First-principles data

According to r2SCAN, a slab cut parallel to the (010) plane of BaMgF4 (barium magnesium fluoride) (~7 Å thick) has an ionization energy of 8.7 eV. According to PBEsol, a neutral Y vacancy in Mg3Y3RhCuZn (P3) (27-atom cell, from the pure elements) has a ΔEf of 2.8 eV. According to MACE-MPA-0 (machine-learned potential), the (311) surface plane of Si (silicon) (16.4 Å film with H-terminated surfaces) has a surface energy referenced to the bulk and molecular H2 of 0.332 J m-2. At the PET-OMat-S (machine-learned potential) level, the (100) surface of ZrTi4Ir (C2/m) (8.1 Å film) shows a specific surface energy of 2.1 J m-2. According to optPBE-vdW, neutral interstitial Xe (Xe_{i}) in tetragonal EuNiGe3 (I4mm, no. 107) (25-atom cell, chemical potentials of the pure elements) (remark: doubtful: it includes the strain energy of another functional's geometry) has a ΔEf of 10.3 eV. At the PET-OMAD-S (machine-learned potential) level, the (100) surface plane of monoclinic Ca3N2 (calcium nitride) (C2/m, no. 12) (4.9 Å thick film) shows a specific surface energy of 0.8 J m-2. At the HISS level, the (100) surface plane of tetragonal K2CdGeSe4 (I-4, no. 82) (7.5 Å thick film) shows a theoretical direct band gap of 2.822 eV. According to r2SCAN, a neutral Sc-on-In antisite defect (Sc_{In}) (site 2 of 2) in rhombohedral RbScIn2Cl6 (R3, no. 146) (40-atom host supercell) has a total magnetic moment per cell of 1.997 μ_B and a maximum local spin moment of 0.565 μ_B. At the EV93 level, a sheet of BiIn2SbTe6 (Pm) (1 layer) (remark: doubtful) shows an ionization energy of 4.6 eV. According to r2SCAN, the (100) surface of WTi3C4 (I4/mmm) (8.6 Å film) has a WF of 3.9 eV. At the PBEsol level, the (100) surface plane of orthorhombic SrCaHgAs2 (Cmc21, no. 36) (8.7 Å thick film) shows a conduction band minimum below the vacuum level of 3.5 eV. According to LDA, 2H-tin disulfide has a theoretical band gap of 1.2 eV. Measurements on SnS2 (P-3m1) find a band gap of 2.2 eV (n-type).